Simulation summary

- AlSb in F-43m, P on Al's site, charge +1, 1 unpaired electron, no free-carrier scattering: r²SCAN + T-matrix and Boltzmann transport (remark: this method missed its lab check on dopants that give free carriers; the defect's scattering is probably a little low; leaves out scattering by the defect's spin or reorientation) lattice thermal conductivity at 300 K (1e17 defects/cm³) 62.6 W/(m K), lattice thermal conductivity at 300 K (1e18 defects/cm³) 61.1 W/(m K), lattice thermal conductivity at 300 K (1e19 defects/cm³) 50.9 W/(m K), lattice thermal conductivity at 300 K (1e20 defects/cm³) 25.1 W/(m K), lattice thermal conductivity at 300 K (1e21 defects/cm³) 8.08 W/(m K)
- gaseous SnH(OMe)3, name: hydridotrimethoxotin: G0W0@ωB97X-D3(BJ)//ωB97X-D3(BJ) (remark: not checked against measurements) binding energy of occupied level 2 (counted from the highest, with levels of like energy grouped) 11.1 eV, binding energy of occupied level 3 (counted from the highest, with levels of like energy grouped) 12.0 eV, binding energy of occupied level 4 (counted from the highest, with levels of like energy grouped) 13.6 eV, binding energy of occupied level 5 (counted from the highest, with levels of like energy grouped) 14.8 eV, binding energy of occupied level 6 (counted from the highest, with levels of like energy grouped) 15.2 eV, binding energy of occupied level 7 (counted from the highest, with levels of like energy grouped) 15.8 eV
- free-standing HfO$_{2}$ slab (parent phase: polar orthorhombic Pca21, orientation: (011), cation layers: 12), polar axis c, with 3 H2O taken up on each face and 1 × (H⁺ taken off on the positive face and H⁺ added on the negative face) per 37 Å² cell: PBEsol on r²SCAN+rVV10 geometries (remark: not checked against measurements; the bare film is only metastable) energy change from the bare film (per cell, taking up H2O, negative if favorable) -10.027 eV
- bare InP(110) surface, etch step *InF + HF(g) → *InF-F + H (on 1 P), where F is shared with In (HF splitting its H-F bond; once the site has reacted with 1 HF), 1.47 nm² cell: ωB97M-V//r²SCAN+rVV10 (remark: not checked against measurements) adsorption energy before reaction (negative if bound) -1.10 eV, reaction energy (from the separated reactants to the product) -0.73 eV
- amorphous multicomponent oxide with In, Ga and Zn cations in a mole ratio of 2:3:1, O atom (bonded to 1 In and 2 Ga; 3.45 Å from the defect) at an O vacancy (charge +2; the missing O was bonded to 1 In and 2 Ga; nearest metals Ga at 2.0 Å, In at 2.0 Å, Ga at 3.0 Å, Ga at 3.1 Å and Ga at 3.5 Å): LAK on r²SCAN geometries (remark: such values missed their lab check; a learned potential made the glass) quadrupole coupling C_Q of ¹⁷O 5.01 MHz
- amorphous SiO$_{2}$ with fluorine, reconstructed, one impact of a neutral 50 eV Ar atom, incident along the normal, aimed at a point 0.1 Å from the middle of the widest gap between the top atoms, on a line that passes 1.84 Å from F 0.5 Å below the top and 1.56 Å from O 1.2 Å below the top, slab at 0 K: r²SCAN molecular dynamics (remark: the total energy wasn't well conserved; one trajectory, not a mean; a learned potential made the glass) kinetic energy of the atoms that stay (at the run's end, after 553 fs) 9.19 eV, gain in potential energy (at the run's end, after 553 fs) 13.04 eV, energy carried off by the damping that stands for the surrounding solid (at the run's end, after 553 fs) 29.40 eV
- reaction 2 MoOCl4(g) + 8/7 (CH3)2NNH2(g) → Mo2N(s) + 6/7 CO2(g) + 8/7 HCN(g) + 2/7 CO(g) + 1/14 N2(g) + 8 HCl(g): optB88-vdW//rev-vdW-DF2 (remark: this method missed its lab check, putting depositions too far uphill) electronic reaction energy 4.10 eV, reaction free energy with each gas at 1 bar (200 °C) -1.56 eV, reaction free energy with each gas at 1 bar (300 °C) -2.55 eV, reaction free energy with each gas at 1 bar (400 °C) -3.54 eV
- intermediate no. 3 in the aqueous HF reaction that cleaves the Si-N bond of Si(NH$_{2}$)$_{2}$(OH)-NHSiH$_{3}$, a silicon-nitride cluster model, 6 further explicit waters, etchant at 1 mol/L, associative path; at this point: adduct: ωB97M-V/SMD//B3LYP-D4 Si-N Wiberg bond order (bond to the leaving group) 0.78, intrinsic atomic orbital charge on the central Si 1.78 e, intrinsic atomic orbital charge on the leaving N -1.18 e
- CoCp2 adsorbed on Co/Si-terminated CoSi(100) precovered with 5.1 CH3 per nm², 1.56 nm² cell: RPBE//rev-vdW-DF2 (remark: the same calculation in rev-vdW-DF2 missed its lab check on clean surfaces) adsorption energy (negative if bound) 0.73 eV, change in adsorption energy from the clean surface (positive if weaker) 1.01 eV
- 4H-SiC in No. 186, vanadium-on-silicon substitution next to an interstitial fluorine atom, 4H polytype, charge +1, spin 1/2, on the quasi-cubic site of Si, about C1 symmetry, nucleus: C with 3 Si at 1.87 to 1.88 Å and 1 V at 1.91 Å, 1.91 Å from the atom with the most spin: PBEsol on HSE06 geometries isotropic ¹³C hyperfine coupling a -10.3 MHz, axial ¹³C hyperfine coupling b (A∥ = a + 2b) -0.87 MHz, net spin on the atom (in its Voronoi cell) -0.019 electrons
- dissociation of adsorbed SiBrI to adsorbed SiI and Br on Sc/Si-terminated ScSi(010) (unit cell with c < a < b): harmonic transition-state theory on rev-vdW-DF2 (remark: this method missed its lab check on barriers; no saddle was found on the path; further bonds break past the saddle) log10 of the forward rate constant in s⁻¹ (200 °C) 11.4, log10 of the forward rate constant in s⁻¹ (300 °C) 11.8, log10 of the forward rate constant in s⁻¹ (400 °C) 12.1, log10 of the backward rate constant in s⁻¹ (300 °C, per site at unit coverages) -2.9
- Ge_2Si≡Ge• near SiO$_{2}$ on relaxed Si$_{0.25}$Ge$_{0.75}$(001), 0.5 Å into the Si0.25Ge0.75 from interface 2, total charge 0, reaction: Ge• + H2O → Ge-OH + H: r2SCAN (remark: one path at one site in one model; the released atom ends up bonded, not free; an end point may not be fully relaxed; not checked against measurements) energy of the initial state relative to the neutral dangling bond alone and H2O in the gas -0.26 eV
- (0001) face of beta-Si$_{3}$N$_{4}$ carrying 6.0 NH$_{2}$ sites and 6.0 NH sites per nm², band of the antisymmetric N-C stretch of CH3 bonded to N (2 modes per cell) at the reacting site after the step N-H* + SiMe2(NMe2)2 → N-SiMe(NMe2)2* + CH4, 1.5 nm² cell: PBEsol (remark: the product may have lower forms) mean length of the stretching bonds 1.444 Å
- hydrogen interstitial (H_i) in amorphous Sn-Zn oxide with Sn:Zn = 1:2, mean over samples: HSE06 (relaxed in HSE06) (remark: a learned potential made the glass; the activation energy is too high, to judge by measurements on In-Ga-Zn oxides) long-range migration barrier from the deepest site (charge +1) 1.25 eV
- free-standing Hf$_{0.5}$Zr$_{0.5}$O$_{2}$ slab (parent phase: polar orthorhombic Pca21, orientation: (011), cation layers: 12), polar axis c, Hf and Zr in alternate planes, with 1 × (F⁻ added on the positive face and O replaced by F on the negative face) per 37 Å² cell: r²SCAN+rVV10 (remark: not checked against measurements; the bare film is only metastable) energy change from the bare film (per pair of charges put on the faces, taking up HF and giving off H2O, negative if favorable) -5.080 eV, change in ionisation energy from the bare film (from the bulk band edge, mean of both faces) 1.11 eV
- amorphous multicomponent oxide with In, Ga and Zn cations in a mole ratio of 3:1:1, In atom (bonded to 6 O at 2.11 to 2.47 Å), defect-free, quenched sample 6: LAK on r²SCAN geometries (remark: such values missed their lab check, which had only other elements; a learned potential made the glass; the sign means little, as η is near 1) quadrupole coupling C_Q of ¹¹⁵In 170 MHz